The reaction Hf-O + HBr → Hf-Br + H-O of one molecule with one Hf-O bond in Hf2Si2O5N2 in the amorphous state (at one 2.01 Å bond chosen for its low-energy transition state, attacked Hf coordinated by 5 O and 1 N, leaving O by 1 Si and 2 Hf at 94° and 162° to that bond) was studied in r2SCAN+rVV10 (remark: this method missed its lab check on reaction energies; a learned potential made the glass; other bonds change too; the search is unsure in glasses with a metal; the molecule falls apart with no barrier), where its change in Gibbs free energy on reaction at 1 bar per gaseous species and 25 °C equals 0.73 eV, its change in Gibbs free energy on reaction at 1 bar per gaseous species and 400 °C equals 1.34 eV and its change in Gibbs free energy on reaction at 1 bar per gaseous species and 900 °C equals 2.13 eV.